| Formula | System | Theory | Bond angle ∠(O–Hf–O) [deg] |
|---|---|---|---|
| gaseous Hf(NMe2)2(OH)2⁺ | doublet, cation of: bis(dimethylamido)dihydroxohafnium | ωB97X-D3(BJ) | 126 |